Simulation summary

formula  system  theory  remark  result
Li_Ta in a-Ta39Al14N47  average over sites  PBEsol on r²SCAN geometries  not checked against measurements; a learned potential made the glass; sites were chosen for an easy hop of the host's atom  solute–vacancy binding energy for an adjacent Ta vacancy (positive = attraction) -0.52 eV; migration barrier into a neighboring Ta vacancy 0.43 eV; activation energy of the vacancy hop relative to that of Ta itself (difference in barriers minus vacancy binding) -0.85 eV
B_Ta in a-Ta4N  average over sites  RPBE on r²SCAN geometries  not checked against measurements; a learned potential made the glass; some hops differ from the host atom's; sites were chosen for an easy hop of the host's atom  solute–vacancy binding energy for an adjacent Ta vacancy (positive = attraction) -0.53 eV; activation energy of the vacancy hop relative to that of Ta itself (difference in barriers minus vacancy binding) 0.79 eV
Pd_Ta in a-Ta50N32O18  average over sites  RPBE on r²SCAN geometries  not checked against measurements; a learned potential made the glass; some hops differ from the host atom's; only 2 sites gave a value; sites were chosen for an easy hop of the host's atom  solute–vacancy binding energy for an adjacent Ta vacancy (positive = attraction) -0.05 eV; activation energy of the vacancy hop relative to that of Ta itself (difference in barriers minus vacancy binding) 0.14 eV
Sb_Ta in a-Ta39Al14N47  average over sites  r²SCAN  not checked against measurements; a learned potential made the glass; some hops don't start from their lowest state; some hops differ from the host atom's; sites were chosen for an easy hop of the host's atom  solute–vacancy binding energy for an adjacent Ta vacancy (positive = attraction) -0.28 eV; activation energy of the vacancy hop relative to that of Ta itself (difference in barriers minus vacancy binding) -0.15 eV
Ga_Ta in a-Ir45Ta55  average over sites  RPBE on r²SCAN geometries  not checked against measurements; a learned potential made the glass; only 2 sites gave a value; sites were chosen for an easy hop of the host's atom  solute–vacancy binding energy for an adjacent Ta vacancy (positive = attraction) -0.21 eV